ωB97M-V//ωB97X-D3(BJ) run on reaction GeFCl(g) → GeCl(g) + F(g) (remark: not checked against measurements) finished: bond dissociation energy at 0 K = 5.43 eV